compound; space group; functional; result; measured
triclinic SnSc2SiSe6; P-1; r2SCAN+rVV10; calculated least direct gap 1.55 eV; -
Ag26W7O34; C2; HSE06; "calculated least direct gap 2.61 eV; calculated band gap with spin-orbit coupling 2.58 eV; density 7.03 g/cm³; energy above competing phases 21 meV/atom"; -
W26S53; P1; HSE06; calculated least direct gap 2.05 eV; -
gamma-indium sesquiselenide; P61; HSE06+D3; "calculated least direct gap 1.97 eV; calculated band gap with spin-orbit coupling 1.88 eV; density 5.62 g/cm³; energy above competing phases -23 meV/atom"; "band gap 1.81 eV (γ); In2Se3 (orthorhombic): density 5.67 g/cm³"
tetragonal rubidium fluoride (RbF); I41/amd; HSE06; calculated least direct gap 7.72 eV; RbF (rock salt, Fm-3m): band gap 10.3 eV (mostly low-temperature values)
hexagonal TiSc2FeO5N; P-6m2; r2SCAN+U; calculated least direct gap 1.78 eV; -
orthorhombic HfBaSe3; Pnma; r2SCANh; "calculated least direct gap 1.24 eV; calculated band gap with spin-orbit coupling 1.17 eV; density 6.66 g/cm³; energy above competing phases -21 meV/atom"; -
orthorhombic Cr2BiO5; P212121; HSE06; calculated least direct gap 2.73 eV; -
rock-salt lanthanum monophosphide; -; HSE06; "calculated least direct gap 0.50 eV; density 5.09 g/cm³"; density 5.22 g/cm³
triclinic V6Fe4Ca3O24; P-1; r2SCAN+U; calculated least direct gap 2.75 eV; -
Ni3Fe5AlCr3O15N; Cm; r²SCAN; calculated least direct gap 0.67 eV; -
orthorhombic AlSi2C2N; Cmc21; HSE06; calculated least direct gap 4.33 eV; -